According to DFT-HSE06, Zn₂SnGeAs₄ (Pc, monoclinic) (m/n superlattice, m = 2, n = 2) (remark: doubtful: a label or description may not fit the structure that was computed) has a crystallographic density Dx of 5.355 g/cc, a ⟨dNN⟩ of 2.469 Å, an a of 7.063 Å, a unit cell dimension b of 8.191 Å, a cell parameter along the c axis of 7.055 Å and an interaxial angle β in the conventional cell of 109.1 °.